Simulation summary

compound	method	length of the new boron–fluorine bond in the second reaction product [Å]	BO_Mayer(B–F) of the new bond in product 2	Hirshfeld atomic charge of B in the second reaction product [e]
gas-phase ligand exchange between PtH$_{2}$F$_{4}$ and BH$_{3}$ to form PtH$_{3}$F$_{3}$ and BH$_{2}$F	ωB97X-D3(BJ)	1.32	1.21	0.26